DFT results

Formula & Space group & Case & Functional & Remark & Energy of substitution [eV] \\
\hline
monoclinic InVO4 & C2/m & Ge substituting for In (site 2 of 2), 1 in 4 & PBEsol & doubtful & 1.44 \\
CrO₂F₂ & P2₁/c & vanadium substitutional on chromium, 1/8 substitution & r²SCAN+rVV10 & doubtful: this method may have relaxed the cell to another structure than the given one & -0.74 \\
SnGe₅S₃Te₃ & P1 & gallium substitutional on germanium (site 3 of 5), 1/10 substitution & PBEsol & - & -0.11 \\
GeSi₅ & Amm2 & tin substitutional on germanium, 1/12 substitution & PBEsol & - & 0.47 \\
BiSb3S6 & P21/m & Hg substituting for Sb (site 1 of 3), 1 in 12 & BEEF-vdW & doubtful: it includes the strain energy of another functional's geometry & 1.35 \\
YMnCrSi₂ & I4̄m2 & copper substitutional on manganese, 1/5 substitution & SevenNet-l3i5 (machine-learned potential) & - & 0.37 \\
In₃AlPAs₃ & Pm & cadmium substitutional on aluminum, 1/4 substitution & PET-OMat-S (machine-learned potential) & - & 0.91 \\
Sc₃VRu₄ & R3̄m & tungsten substitutional on vanadium, 1/4 substitution & PET-MAD-S 1.6 (machine-learned potential) & - & -0.01 \\